DFT results

Task: estimate the r2SCAN+D3(BJ) result for alpha-oxygen (C2/m, monoclinic) (3 GPa).
Answer: total magnetic moment per atom 1.0 Bohr magnetons per atom

Q: What does mTASK give for MgZn5Se4Te2 (P3m1)?
A: The theoretical energy band gap is 2.2 eV.

Q: What does PET-OMat-S (machine-learned potential) give for BrClH2O2PbSr (Cm, monoclinic) (uniaxial strain ε = +3% along [100])?
A: The strain-induced change in total energy is 1.064 meV atom⁻¹ and the uniaxial tensile stress (negative in compression) is 0.529 GPa.

Q: What does r²SCAN give for Au4BiSb3Sr4 (P-43m, cubic)?
A: The mean density of states in a window of roughly ±0.4 eV centred on EF is 0.089 states/eV per atom.

Task: estimate the HSE result for HgSe2Zn (P3m1, trigonal).
Answer: heat of formation -0.6 eV atom⁻¹

Task: estimate the MACE-MPA-0 (machine-learned potential) result for Cd2S3TeZn2 (R3m, rhombohedral) ((0001)-plane biaxial strain: -2%) (remark: without LO-TO splitting).
Answer: highest Γ-point phonon frequency 305 cm⁻¹

Task: estimate the HISS result for Ag2Al3Co (P4/mmm, tetragonal).
Answer: theoretical energy band gap 0.0 eV

Task: estimate the r2SCAN50 result for BSi2P (I-42d) (-1.2% uniaxial strain along [100]).
Answer: theoretical direct band gap 2.898 eV